Task: estimate the MS1 result for a (110) slab of tetragonal Ag3Cu in P4/mmm (8.0 Å thick film) (remark: doubtful).
Answer: density of states within about 0.2 eV of the Fermi level 0.362 states/eV per atom

Task: estimate the PBEsol result for orthorhombic VNi5 in Cmmm.
Answer: density of states within about 0.2 eV of the Fermi level 1.095 states/eV per atom, shear modulus (Hill average) 106.7 GPa, Young's modulus (Hill average) 278.6 GPa, Poisson's ratio (Hill average) 0.305, longitudinal speed of sound in a polycrystal 6.510 km/s and transverse speed of sound in a polycrystal 3.449 km/s

Task: estimate the LDA result for a (111) slab of gamma-Ni (6.0 Å thick film).
Answer: density of states within about 0.2 eV of the Fermi level 1.971 states/eV per atom, spin polarisation near the Fermi level -82.92 % and largest spin moment on one atom 0.706 μB

Task: estimate the HSE06 result for a (100)-oriented film of SnAs (slab thickness of about 8 Å).
Answer: density of states within about 0.2 eV of the Fermi level 0.283 states/eV per atom

Q: What does HSEsol+SOC give for a (100) slab of tetragonal CuSn4 in P4/nbm (6.3 Å thick film) (remark: doubtful)?
A: The density of states within about 0.2 eV of the Fermi level is 0.274 states/eV per atom.

Q: What does PBEsol give for rhombohedral HfSnS2 in R-3m?
A: The density of states within about 0.2 eV of the Fermi level is 0.431 states/eV per atom, the mean Fermi velocity is 7.056 10⁵ m/s, the shear modulus (Hill average) is 20.21 GPa, the Young's modulus (Hill average) is 54.43 GPa, the elastic constant C11 is 112.2 GPa and the elastic constant C12 is 35.59 GPa.

Task: estimate the WC result for a (110)-oriented film of MoCr (~10 Å thick, outermost Cr replaced by W).
Answer: density of states within about 0.2 eV of the Fermi level 0.902 states/eV per atom

Q: What does BEEF-vdW give for trigonal Ru2IrO6 in P-3m1?
A: The density of states within about 0.2 eV of the Fermi level is 0.355 states/eV per atom.

Q: What does HSE06 give for a (001) slab of TiNiSi-type MnCoGe (7.0 Å thick film)?
A: The density of states within about 0.2 eV of the Fermi level is 0.207 states/eV per atom, the spin polarisation near the Fermi level is 26.12 % and the largest spin moment on one atom is 3.977 μB.

Q: What does HSE06 give for a (11-20) slab of hexagonal LaTaSi3 in P6_3/mmc (12.4 Å thick film)?
A: The density of states within about 0.2 eV of the Fermi level is 0.484 states/eV per atom.

Task: estimate the r2SCAN result for trigonal YbAl2Si2 in P-3m1 (remark: doubtful).
Answer: density of states within about 0.2 eV of the Fermi level 1.914 states/eV per atom

Q: What does HSE06 give for a (100)-oriented film of ZrIrSi (~13 Å thick, outermost Si replaced by Ge)?
A: The density of states within about 0.2 eV of the Fermi level is 0.501 states/eV per atom.

Q: What does r²SCAN+D3(BJ) give for a (10-10) slab of hexagonal Au2Cu in P-62m (6.5 Å thick film)?
A: The density of states within about 0.2 eV of the Fermi level is 0.317 states/eV per atom.

Q: What does TM give for monoclinic TaTi2Si3 in P2/m?
A: The density of states within about 0.2 eV of the Fermi level is 0.586 states/eV per atom.

Task: estimate the BEEF-vdW result for a (110) slab of tetragonal Ti2TaFe in P4/mmm (12.6 Å thick film).
Answer: density of states within about 0.2 eV of the Fermi level 0.849 states/eV per atom

Task: estimate the HSE06 result for a free-standing 2D crystal of rhombohedral CrSb3S8 in R-3m (layer count 2).
Answer: density of states within about 0.2 eV of the Fermi level 0.216 states/eV per atom, spin polarisation near the Fermi level -10.20 % and largest spin moment on one atom 2.755 μB